| crystal | symmetry | case | theory | remark | result | expt. |
|---|---|---|---|---|---|---|
| Rb$_{2}$CuAuCl$_{6}$ | I4/mmm, no. 139 | - | r²SCAN | doubtful | theoretical energy separation between the highest filled and lowest empty states 0.274 eV | - |
| LaNb$_{2}$Ni$_{9}$ | C2/m, no. 12 | neutral vacancy on the niobium sublattice, 36-site supercell, all Δμ = 0 relative to the elemental phases | r²SCAN | - | energy of formation 1.99 eV | - |
| ScAlAs$_{2}$S$_{8}$ | P$\bar{4}$, no. 81 | - | HSE | doubtful | harmonic average of the effective mass of holes over crystal directions 2.289 mₑ | - |
| NaICl2 | P63/mmc | (10-10) surface, 7.6 Å film | HSE | - | electron affinity 4.15 eV | - |
| RbBS3 | P21/c | Ba substituting for Rb, 1 in 8 | vdW-DF2 | doubtful: it includes the strain energy of another functional's geometry | substitutional energy -0.81 eV | - |
| Ca5Se4Te | I4/m | - | r2SCAN+rVV10 | - | theoretical widest gap in the density of states around E$_{F}$ 2.290 eV; theoretical energy separation between the highest filled and lowest empty states 2.290 eV | - |
| YAu$_{8}$Al$_{2}$ | C2/m, no. 12 | (110) face, d$_{slab}$ = 8.1 Å | r²SCAN | - | average distance from each atom to its closest neighbor 2.664 angstrom; distance between the top and bottom atomic planes of the slab 6.954 angstrom; min. internuclear distance 2.575 angstrom | - |
| Sr$_{2}$CaRuO$_{6}$ | P2$_{1}$/c, no. 14 | - | DFT-LDA | - | density of electronic states g(E) within roughly 0.4 eV on either side of the Fermi level 0.489 states/eV per atom; DOS spin polarization near E$_{F}$ 35.15 %; maximum local spin moment 0.966 μ_B | - |
| MoSi$_{3}$C$_{4}$ | P1, no. 1 | neutral vacancy on the carbon sublattice (site 2 of 4), 32-atom supercell | GFN1-xTB (tight binding) | doubtful: the cells may differ in a second way, such as a distortion that only some of them made, so their differences needn't come from the stated change | density of electronic states g(E) within roughly 0.4 eV on either side of the Fermi level 0.283 states/eV per atom | - |
| RbKMgH4 | I4mm | (100) surface, 8.1 Å film | sX-LDA | - | VBM depth below vacuum 3.94 eV | - |
| ordered In$_{0.125}$Ga$_{0.875}$P$_{0.25}$As$_{0.75}$ | Cmm2, no. 35 | neutral arsenic on the gallium site (site 1 of 5), 32-site supercell, all Δμ = 0 relative to the elemental phases | GGA-PBEsol | - | energy of formation 2.08 eV | - |
| Hf$_{3}$ZrC$_{3}$N | Cm, no. 8 | sulfur-for-nitrogen substitution (next to 3 Hf and 3 Zr), 1-in-6 replacement | HSE | - | substitutional energy 1.49 eV | - |
| CrCo$_{5}$As | P4/mmm, no. 123 | neutral cobalt on the chromium site, 28-site supercell, all Δμ = 0 relative to the elemental phases | r²SCAN | doubtful | energy of formation -0.21 eV | - |
| CsRb$_{2}$Ag$_{3}$BiSb | R3m, no. 160 | - | r²SCAN | - | ΔH$_{f}$ -0.40 eV/atom | - |
| Sc2InAlN4 | P4mm | Ti substituting for Sc (site 2 of 2), 1 in 8 | r²SCAN | - | a 3.145 angstrom; unit-cell edge length c 8.864 angstrom; mean distance between the dopant and its 6 nearest neighbours 2.222 angstrom; volumetric strain based on volume per atom -0.925 % | - |
| CaYCuTe$_{3}$ | P2$_{1}$/m, no. 11 | (010) face, d$_{slab}$ = 4.2 Å | HSE | - | average distance from each atom to its closest neighbor 2.778 angstrom; distance between the top and bottom atomic planes of the slab 3.600 angstrom; min. internuclear distance 2.596 angstrom | - |
| ordered Ta$_{2}$Se$_{1.5}$S$_{1.5}$ | Pm, no. 6 | - | LAK | - | density of electronic states g(E) within roughly 0.4 eV on either side of the Fermi level 0.384 states/eV per atom | - |
| ordered TaW$_{0.5}$Mo$_{1.5}$N$_{2}$ | P4mm, no. 99 | (110) face, d$_{slab}$ = 4.2 Å | BEEF-vdW | - | density of electronic states g(E) within roughly 0.2 eV on either side of the Fermi level 0.883 states/eV per atom | - |
| Mg$_{2}$Zn$_{2}$Al | P4/mbm, no. 127 | (100) face, d$_{slab}$ = 13.2 Å | N12 | - | γ$_{surf}$ 1.17 J m-2 | - |
| Ag$_{6}$TeO$_{6}$ | R$\bar{3}$, no. 148 | - | GGA-PBEsol | - | minimum optical phonon frequency ω$_{min}$ at the Γ point (imaginary modes negative) 50.98 cm^-1 | - |
| PtTa$_{2}$S$_{4}$Se$_{2}$ | C2/m, no. 12 | isolated sheet, 2L | r2SCAN+SOC | - | work function Φ 5.25 eV | - |
| HfNAt | - | oxygen-for-nitrogen substitution in a sheet, 1-in-8 replacement | HSE | doubtful: it includes the strain energy of another functional's geometry | substitutional energy -1.47 eV | - |
| PdNi$_{5}$ | P$\bar{3}$m1, no. 164 | - | r²SCAN | - | ΔH$_{f}$ 0.07 eV/atom | - |
| Y2HfIr3 | P4/mmm | Pt substituting for Ir (12-fold site), 1 in 27 | GGA-PBEsol | - | substitutional energy -0.67 eV | - |
| Ir$_{7}$Rh | Fm$\bar{3}$m, no. 225 | neutral vacancy on the iridium sublattice (next to 12 Ir), 32-atom supercell | r²SCAN | - | mean outward displacement of first-shell atoms from the defect site -0.011 angstrom; maximum host-atom displacement 0.011 angstrom | - |
| FeAl | Imma, no. 74 | (001) face, d$_{slab}$ = 8.2 Å | PET-OMat-S (machine-learned potential) | - | γ$_{surf}$ 1.56 J m-2 | - |
| Sc$_{2}$Ga$_{3}$AlN$_{6}$ | C2/m, no. 12 | - | GGA-PBEsol | - | polycrystalline transverse sound velocity 4.794 km s⁻¹; Debye temperature derived from elastic moduli 739.6 K | - |
| Ba5Ta4O15 | P-3m1 | P substituting for O (site 1 of 3), 1 in 15 | r²SCAN | - | substitutional energy 7.22 eV | - |
| MgNi$_{2}$AsO$_{6}$ | R3, no. 146 | neutral vacancy on the nickel sublattice (site 2 of 2), 40-atom supercell | DFT-LDA | - | density of electronic states g(E) within roughly 0.4 eV on either side of the Fermi level 0.321 states/eV per atom; DOS spin polarization near E$_{F}$ 2.94 %; total spin magnetic moment of the cell 6.647 μ_B; maximum local spin moment 1.267 μ_B | - |
| LiTaIrAl | F-43m | neutral Ir vacancy, 32-atom cell, from the pure elements | GGA-PBEsol | - | energy of formation 6.08 eV | - |
| NiAs-type BaO | P6$_{3}$/mmc, no. 194 | (11$\bar{2}$0) face, d$_{slab}$ = 3.7 Å | SCAN+rVV10 | - | electron affinity 0.74 eV | BaO (Fm-3m): electron affinity = 1.3 eV |
| BaAuO$_{2}$ | C2/m, no. 12 | - | r2SCAN+D3(BJ)-ATM | doubtful: it includes the strain energy of another functional's geometry | ΔH$_{f}$ -1.66 eV/atom | - |